Computed values

DFT-HSE06 run on FeV3 (Pm-3n), -2.25% biaxial strain parallel to (001) finished: theoretical bandgap energy = 0.00 eV
DFT-PBEsol run on Zn2PdNiAs2 (P-4m2), uniaxial strain ∥ [100]: +1.5% finished: volume per atom = 15.9 Å³/atom
PBEsol+D3 run on CaZn2O3 (Immm) finished: average electron effective mass = 0.28 m₀
DFT (LDA) run on marcasite-type nickel diselenide (Pnnm) finished: lowest q = 0 optical phonon frequency ν_opt (minus sign if imaginary) = 82.08 cm-1